Computed values

crystal; symmetry; theory; remark; magnetic moment [μB per atom]
Sb3 Sc4 Te1; Cmmm; r²SCAN+rVV10; -; 0.00
Ba7 Fe4 K1 S16; Pm; r²SCAN+rVV10; -; 0.00
K2Cu2SnO4; C2/c; r2SCAN; -; 0.00
Pd2 Rb2 S3; Fmmm; r²SCAN+rVV10; -; 0.00
La3 Ni4 Sm1; Pmm2; r2SCAN; 4f moments left out; 0.00
Ba3 O32 P8 Pd1 V4; P1; r²SCAN+U; the magnetic order is undecided; 0.08
C1 S1 Ta2; P6_3/mmc; r2SCAN; -; 0.00
La1 Ni1 Sb1; P6_3/mmc; r2SCAN; -; 0.00
Ga11 K31 Te12; P3; r2SCAN; -; 0.00
B8 Ca23 Hg1 O24 Sb8; P-6m2; r²SCANh; -; 0.00
CsNaHf2Ta32Bi4; P4/mmm; r²SCAN+rVV10; -; 0.00
Mg3Cd2S5; I-4m2; r2SCAN; -; 0.00
Co1 Si4; P4/mmm; PBEsol; -; 0.00
C2 Ga1 Si1 V4; P-6m2; r2SCAN; -; 0.00
Bi4 Ge5 O18 Pb1; P1; r²SCANh; -; 0.00
Be1 Fe15 Pd44; P4/m; r2SCAN; -; 1.09
Re4C2N; P63/mmc; r2SCAN; -; 0.00
Li2 Ni1 O6 Te1; Pnn2; r²SCAN+rVV10; -; 0.00
ThTeS; P-62m; r2SCAN; -; 0.00
Ga15 Ge1 Ir16 Os16 Ti16; Fmm2; r2SCAN; -; 0.00
CuReO4; P-1; r²SCAN+U+rVV10; -; 0.00
Sc8Ti31RuN40; P4/m; r2SCAN; -; 0.00
ordered Ga0.25Al0.75P; Pmn2_1; r²SCAN+rVV10; -; 0.00
KAgHgGeS4; I-4; r2SCAN; -; 0.00